Calculated properties

compound & case & theory & remark & relaxed vacancy–O nearest-neighbor distance [Å] & relaxed vacancy–Hf nearest-neighbor distance [Å] \\
\hline
short-circuited Ru(0001)/HfO$_{2}$(111)/Ru(0001) capacitor with a polar Pca2_1 film & 6 cation planes thick, hcp Ru strained to fit the film, abrupt single-domain model, polarization counted from cubic fluorite, polarized from bottom to top, with one O vacancy just under cation plane 3 from the bottom (by its place in the cubic fluorite), on a site that is fourfold in the bulk, one per 45 Å², neutral cell & r²SCAN+rVV10 & not checked against measurements & 2.41 & 2.10 \\